{"compound": "ZrO2 (polar orthorhombic Pca2₁) doped with Sc on 6.25% of the cation sublattice and charge-balanced by vacancies on 1.56% of O sites", "system": "(111) film, +2% biaxial strain, Zr30Sc2O63 SQS cell, single domain, axis 1 = long axis, axis 3 ∥ P (fluorite reference)", "method": "DFT (PBEsol)", "remark": "not checked against measurements", "effective piezoelectric coefficient d33,f of a clamped film along the film normal [pm/V]": 1.52}
{"compound": "Y3Al5O12 garnet", "system": "P substitutional on Al, 24d Wyckoff site, 4-fold oxygen coordination, average distance 1.77 Å, chemical potentials equal to those of the pure elements", "method": "r2SCAN with HSE06 band edges", "remark": "not checked against measurements", "formation energy for EF in the middle of the band gap [eV]": 2.00, "q minimizing the formation energy E_f(q) at EF = Eg/2 above the VBM [e]": 2}
{"compound": "W_Hf in free-standing monolayer 1T-HfS2", "method": "hybrid DFT (HSE06)", "remark": "such sites, shapes and spins missed their lab check", "Bader charge of the W atom in charge state 0 [e]": 1.75, "overall spin moment when the charge is -1 [μB]": 3, "nearest-neighbor distance of the W atom (to S) in the -1 charge state [angstrom]": 2.51, "Bader charge of the W atom in charge state -1 [e]": 1.53}
{"compound": "diamond cubic Si", "space_group": "Fd-3m", "system": "B migration by the vacancy mechanism, path: the lowest for long-range travel, on Si's site, paired with a vacancy of Si, charge -1", "method": "DFT (PBEsol)", "migration energy barrier [eV]": 1.81}
{"compound": "tantalum monophosphide (TaP)", "space_group": "I41md, #109", "system": "isolated [110] nanowire with a diameter of 0.77 nm, made, 14 atoms/cell, cell formula Ta7P7", "method": "DFT (r2SCAN)", "remark": "not checked against measurements; partly reconstructed from the ideal cut", "energy ΔE above the bulk crystalline phase (T = 0 K) [eV per atom]": 0.960, "(E − E_bulk)/A at 0 K (A the nominal surface area) [J/m²]": 1.89}
{"compound": "a-InGaZnO4 obtained at a quenching rate of 3 K ps⁻¹", "system": "Ga atom (with a share of the trapped electrons; neighbours O at 1.90, 1.91 and 1.93 Å; nearest metal Zn at 2.38 Å; 2.76 Å from the defect) at interstitial H (charge -1; as a hydroxyl; nearest metals Zn at 2.5 Å, Ga at 2.7 Å, Ga at 2.8 Å, Zn at 2.8 Å and In at 2.9 Å)", "method": "LAK on r2SCAN geometries", "remark": "such values missed their lab check; a learned potential made the glass; metals trap two of the electrons, and in HSE06 such forms are almost never as stable as charge +1", "gallium-71 quadrupolar coupling C_Q [MHz]": -20.1, "EFG asymmetry parameter η": 0.61}
{"compound": "gas-phase dissociative electron attachment e⁻ + Si(CH2tBu)(OMe)3 → Si(CH2tBu)(OMe)2 + OCH3⁻", "method": "r2SCAN-D4//ωB97X-D3(BJ)", "remark": "not checked against measurements", "thermodynamic energy threshold E_thr at 0 K [eV]": 3.51}
{"compound": "amorphous indium zinc oxide with an atomic In:Zn ratio of 1:1", "system": "O atom (bonded to 4 In at 2.06 to 2.28 Å), pristine structure from quench run 2", "method": "HSE06 on r2SCAN geometries", "remark": "such values missed their lab check; a learned potential made the glass", "C_Q(¹⁷O) [MHz]": 1.70}
{"compound": "polar orthorhombic ZrO2 with Ge substituting for 6.25% of the cations", "system": "epitaxial constraint: polar phase (001), biaxial strain -3%, orientation of lowest energy for this phase, 1 SQS, Zr30Ge2O64", "method": "DFT-LDA", "remark": "not checked against measurements", "relative energy with respect to the ferroelectric Pca2_1 film [meV per formula unit]": -55.5}
{"compound": "Na substituting for Ta in amorphous TaN", "system": "mean across local environments, one per site", "method": "RPBE on r2SCAN geometries", "remark": "not checked against measurements; a learned potential made the glass", "substitutional formation energy referenced to bulk Na and bulk Ta [eV]": 1.36}
{"compound": "H2O surface species on tetragonal MoSi2(110) with Mo and Si in the outermost layer", "method": "optB88-vdW//rev-vdW-DF2", "remark": "the same calculation in rev-vdW-DF2 missed its lab check", "adsorption energy, with more negative values meaning stronger binding [eV]": -0.72}
{"compound": "vitreous SiO2", "system": "one Ne atom, at the transition state in the bottleneck of one simulation cell, within a ring of 9 Si and 9 O, centered 2.62 Å from the nearest atom of the unperturbed glass, shortest contact Ne···O 2.69 Å", "method": "r2SCAN+rVV10", "remark": "a learned potential made the glass", "neon partial charge from Bader analysis [e]": -0.02, "max. atomic displ. (host atoms) [angstrom]": 0.08, "glass-network distortion energy ΔE_dist [eV]": 0.01}
{"compound": "zinc monoxide (ZnO)", "system": "Cu substitutional on Zn complexed with an O vacancy defect, charge +1, atom: O with 4 Zn at 1.90 to 2.01 Å, 3.2 Å from the defect", "method": "PBEsol ΔSCF on r2SCAN geometries", "remark": "such values missed their lab check", "O 1s core-level binding energy shift from the defect-free crystal [eV]": 0.59}
{"compound": "reaction Cu(P(CH3)3)(acac)(g) + 3/2 [AlCl3]2(g) + 7/2 H2(g) → CuAl2(s) + Al(acac)Cl2(g) + P(CH3)3(g) + 7 HCl(g)", "system": "acac: acetylacetonate", "method": "ωB97M(2) with measured sublimation enthalpies and rev-vdW-DF2's formation energy of the solid", "remark": "the same calculation in ωB97M-V missed its lab check", "change in enthalpy on reaction, ΔH, at 298 K [eV]": 6.46}
{"compound": "oxygen vacancy near the SiO2/GaN(1-100) interface", "system": "0.7 Å into the amorphous SiO2 from interface 2, at a site bonded to 1 Ga + 1 Si, Fermi level at the VBM of GaN, against O2 molecules", "method": "hybrid DFT (HSE06)", "remark": "one site in one model; not converged with the cell's size; not checked against measurements", "E^f (q = +2) [eV]": 1.26, "E^f (q = +1) [eV]": 3.13}
{"compound": "reaction Rh(acac)(cod)* + O* → Rh(cyclo[CH2CH2CHCHCH2CHCHCH])(acac)* + OH* on Rh(111)", "system": "acac: acetylacetonate, cod: 1,5-cyclooctadiene", "method": "rev-vdW-DF2", "C-H bond length in the transition state (breaking bond) [angstrom]": 1.40, "dTS(H-O), forming bond [angstrom]": 1.43, "rigid-slab imaginary frequency at the first-order saddle point, given as a positive number [cm-1]": 1429, "total net Bader charge of the adsorbed species in the TS geometry [e]": -1.06, "zero-point vibrational energy correction to the forward reaction barrier [eV]": -0.23}
{"compound": "β-trisilicon tetranitride", "system": "interstitial Ag, total magnetic moment 0 μB for q = -1 and 1 μB for q = -2", "method": "HISS", "remark": "one charge is never the lowest (negative U); from an extrapolated curve; such values missed their lab check", "ΔE_rel at q = -2, initial geometry q = -1 [eV]": 2.64}
{"compound": "gas-phase reaction Te(OMe)2 + NH3 → Te(NH2)(OMe) + MeOH", "method": "PBE0-D3(BJ)", "remark": "not checked against measurements", "ΔrH(298 K) [kJ mol⁻¹]": 1.8, "reaction entropy ΔSr (298 K, 1 bar) [J/(mol K)]": 20}
{"compound": "Mo(NH3)F4* on the Mo/N-terminated β-Mo2N(001) surface", "method": "r2SCAN+rVV10//rev-vdW-DF2", "remark": "the same calculation in rev-vdW-DF2 missed its lab check; may include the slab's own magnetism", "formation energy taking Mo(s), HF(g), NH3(g) and H2(g) as the reference states [eV]": -7.29}
{"compound": "SiO2 on Si(111)", "system": "O atom (bonded to 2 Si at 1.62 Å with an angle of 148°; 2.5 Å from the defect's centre; 1.0 Å into the amorphous SiO2 from the interface) at interstitial H (charge +1; 0.7 Å into the Si from the interface) in a stack", "method": "HSE06 ΔSCF", "remark": "atoms' shifts narrowly missed their lab check; one small model of the interface", "O 1s BE shift vs. the same atom without the defect [eV]": 0.82}
{"compound": "bare Mo(110) surface", "system": "MoCl5 adsorbed on a full inhibitor layer of 3-hexyne (bound by hexyne → C6H9* + ½ H2; 3.3 per nm²), surface cell area 1.54 nm²", "method": "optB88-vdW//r2SCAN+rVV10", "remark": "not checked against measurements; the adsorbed precursor is ionized, so this holds only at about one per cell", "adsorption energy for molecular (undissociated) adsorption, negative if favorable [eV]": -1.53}
{"compound": "bare TiN(100)", "system": "reaction [C4H9S]* + MoCp2H2 → H* + [C4H9S]MoH(C5H5)2 (MoCp2H2 = bis(cyclopentadienyl)dihydridomolybdenum) at a full inhibitor layer of butanethiol (bound by BuSH → C4H9S* + ½ H2; 5.6 per nm²), less one molecule per cell,, 1.78 nm² cell", "method": "rev-vdW-DF2//r2SCAN+rVV10", "remark": "not checked against measurements; a higher saddle may lie on the way; from a constrained structure, not a true saddle; the reference layer relaxed to a lower form", "ΔETS (vs. separated reactants) [eV]": 2.41, "activation energy Ea referenced to the adsorbed state [eV]": 2.86}
{"compound": "gaseous GeMeEt", "system": "name: ethyl(methyl)germanium", "method": "ωB97X-D3(BJ)", "vibrational zero-point energy [eV]": 2.725}
{"compound": "copper (Cu)", "space_group": "Fm-3m, #225", "system": "isolated [110] nanowire with a diameter of 1.99 nm, made, 69 atoms per unit cell, T = 300 K, transport along the wire axis", "method": "PBEsol on rescaled r2SCAN geometries", "remark": "not checked against measurements; the k-mesh may miscount a channel", "ballistic conductance G with a rigid -0.2 eV shift of the Fermi level [G₀]": 44.6, "ballistic conductance G with a rigid -0.1 eV shift of the Fermi level [G₀]": 45.5, "ballistic conductance G with a rigid +0.1 eV shift of the Fermi level [G₀]": 46.2, "ballistic conductance G with a rigid +0.2 eV shift of the Fermi level [G₀]": 46.5}
{"compound": "reaction Ta(N(CH3)2)5(g) + 49/2 SiH2Cl2(g) → TaSi2(s) + 4 SiHCl3(g) + 37/2 SiCl2(g) + 10 H2(g) + 10 CH4(g) + 5 NH3(g)", "method": "ωB97M-V with measured sublimation enthalpies and rev-vdW-DF2's formation energy of the solid", "remark": "this method missed its lab check", "change in enthalpy on reaction, ΔH, at 298 K [eV]": 16.38}
{"compound": "gas-phase reaction Mo(NMe2)4 → Mo(NMe2)3 + NMe2", "method": "a collision-limit estimate on PBE0-D3(BJ)", "remark": "not checked against measurements", "upper bound on log10(k∞/s⁻¹) at 200 °C": -8.9, "upper bound on log10(k∞/s⁻¹) at 300 °C": -3.7, "upper bound on log10(k∞/s⁻¹) at 400 °C": -0.1}
{"compound": "F⁻-induced scission of the Ge-H bond of GeH(GeH3)2-H (a Ge model cluster) in water", "system": "direct mechanism with no adduct intermediate, 6 additional explicit waters, etchant concentration 1 mol/L", "method": "ωB97M-V/C-PCM//B3LYP-D4", "remark": "this method missed its lab check", "relative Gibbs energy of the pre-reactive complex (25 °C, separated reactants as zero) [kJ mol⁻¹]": 43.7, "Gibbs free energy of activation for Ge–F bond formation, Ge–H bond cleavage and H transfer at 25 °C relative to the separated reactants [kJ mol⁻¹]": 167.4, "G(product complex) − G(separated reactants) at 25 °C [kJ mol⁻¹]": 43.0}
{"compound": "splitting of chemisorbed CH3C(O)CHCC into adsorbed CH2C(O)CHCC and a hydrogen adatom on Si-terminated CoSi2(111)", "method": "harmonic transition-state theory on RPBE//rev-vdW-DF2", "remark": "the surface itself rearranges", "log10 of the forward rate coefficient in s⁻¹ at 200 °C": -4.4, "log10 of the forward rate coefficient in s⁻¹ at 300 °C": -1.5, "log10 of the forward rate coefficient in s⁻¹ at 400 °C": 0.6}
{"compound": "V8N", "space_group": "P42/mnm", "method": "rev-vdW-DF2", "nearest-neighbour N-N distance [angstrom]": 2.955, "d_min(N-V) [angstrom]": 1.934, "nearest-neighbour V-V distance [angstrom]": 2.478}
{"compound": "electron-impact dissociative attachment of OsBr4 gas forming OsBr3 and Br⁻", "method": "CCSD(T)//ωB97X-D3(BJ)", "remark": "not checked against measurements; a ground state's spin is unsure", "thermodynamic energy threshold E_thr at 0 K [eV]": -0.77}
{"compound": "Ca + W system (two neutral atoms in free space)", "system": "energetically most favorable electronic state identified", "method": "scalar-relativistic r2SCAN", "HOMO level at 2.2 Å separation [eV]": -2.92, "HOMO level at 2.4 Å separation [eV]": -3.38, "HOMO level at 2.6 Å separation [eV]": -3.43}
{"compound": "imidazole adsorbed on hydroxylated anatase TiO2(001), with 4.7 terminal OH per nm²", "system": "coverage 0.78 per nm², intact", "method": "r2SCAN+rVV10", "remark": "not checked against measurements; the real surface's reconstruction is left out", "Ead (negative values indicate attraction to the surface) [eV]": -1.19}